Simulation summary

Compound & Symmetry & Functional & Remark & Formation energy referenced to the Ibam phases of ZnSiO$_{3}$ and ZnGeO$_{3}$ [meV atom⁻¹] \\
\hline
Zn$_{4}$Si$_{3}$GeO$_{12}$ & Cm & PBEsol & doubtful: the cell and its end members may not have kept one structure & 3.675 \\